Simulation summary

We ran r2SCAN on PbCeCuSe4 (lead cerium copper selenide) (P21/m, no. 11) and found that its atomic volume is 24.8 Å³ per atom.
When PbFePuO6 (lead iron plutonium oxide) (P-31c, no. 163) is calculated with r²SCAN+U, the atomic volume is 14.7 Å³ per atom.
When the Mn-Pd-Cu compound Mn2Pd3Cu2 (C2/m, no. 12) is calculated with r2SCAN, the atomic volume is 13.9 Å³ per atom.
When CeNNaO (R-3m, no. 166) is calculated with r2SCAN, the atomic volume is 14.3 Å³ per atom.